Computed values

At the r2SCAN+rVV10 level, the antipolar Pbca phase of HfO2 with Sc and Mo substituted on 12.5% and 6.25% of the cation sites, respectively (fully relaxed, single Hf26Sc4Mo2O64 SQS) shows a mean Bader charge on Sc atoms of 2.14 e, a mean Bader charge on Hf atoms of 2.73 e, a mean Bader charge on Mo atoms of 2.85 e and a mean Bader charge on O atoms of -1.33 e.
According to PBEsol on r2SCAN geometries, Fe migration by the vacancy mechanism in Ru2Al3 [I4/mmm] (on Ru's site, paired with a vacancy of Ru) (remark: not checked against measurements; an upper bound; activation energies built on it missed their lab check) has a barrier to migration parallel to the (001) plane of 3.14 eV, an upper limit on the migration energy for diffusion in all three dimensions of 5.94 eV and a highest transition-state energy among the impurity hops, referenced to the ground-state impurity–vacancy complex of 2.57 eV.
According to LDA, Ti-alloyed polar Pca2₁ HfO2 with Ti on 6.25% of cation sites (film orientation (001), +2% biaxial strain, single quasi-random Hf30Ti2O64 supercell, lowest unconstrained path located for switching 32 formula units) (remark: not checked against measurements; the path passes a structure below both polar states; its saddle is one of uniform reversal) has an energy barrier for polarization reversal of 10.8 meV per formula unit.
According to RPBE//rev-vdW-DF2, the dissociation of adsorbed AlH(CH3)F into adsorbed Al(CH3)F and H on the Al/Ru-terminated RuAl(110) surface (remark: the top lies below the separated reactants or products) has an energy barrier for the surface reaction from the adsorbed initial state of 0.09 eV and a TS energy vs. gas-phase reactant of -1.99 eV.
According to CCSD(T)//ωB97X-D3(BJ), the gas-phase ion-pair formation e⁻ + AsMe2(NEt2) → AsMe2⁻ + NEt2⁺ (rearranged) + e⁻ (remark: not checked against measurements) has a thermochemical reaction threshold ΔE(0 K) of 6.87 eV.
At the optB88-vdW//rev-vdW-DF2 level, the reaction Ir(acac)3* → Ir(CH3C(O)CC(CH3)O)(acac)2* + H* on Ir(211) predosed with 5.5 NH per nm² (1.82 nm² cell, acac: acetylacetonate) (remark: the same calculation in rev-vdW-DF2 missed its lab check on clean surfaces' barriers; the layer rearranges into a higher form than its reference, and a lower one may exist; the search may have missed a lower arrangement of the layer) shows an energy barrier for the surface reaction from the adsorbed initial state of 0.95 eV and a coverage-induced shift of the transition-state energy from its clean-surface value, both relative to the gas phase of 2.07 eV.
At the HSE06 level, interstitial H near the interface of HfO2 on GaN(0001) (1.0 Å into the amorphous HfO2 from interface 1, the Ga face, (0001), of GaN against HfO2, bonded to 1 O at charge +1, bonded to 2 Hf at charge -1) (remark: one site in one model; one charge is only metastable; the H stays a proton, with its electrons on the stack's own atoms; this method missed its lab check) shows a Franck–Condon (vertical) charge transition level, 0 → +1, above the GaN valence band edge of 2.61 eV, an E_rel (q: 0 → +1, after the vertical transition) of 1.22 eV and a ΔQ between the relaxed geometries of charge states +1 and 0 of 4.7 amu^½ Å.
At the HISS level, V_Ga near the interface of Al2SiO5 with the (0001) face of GaN (6.1 Å into GaN from interface 1, Ga-face (0001) GaN against Al2SiO5, site bonded to 4 N, E_F at the GaN VBM, μ_Ga from α-Ga) (remark: one site in one model; the defect moves or rebonds away from this site; not converged with the cell's size; an unsure charge correction; a hybrid's energy for a metal is a doubtful reference; not checked against measurements) shows an E_f (q = +4) of 3.27 eV.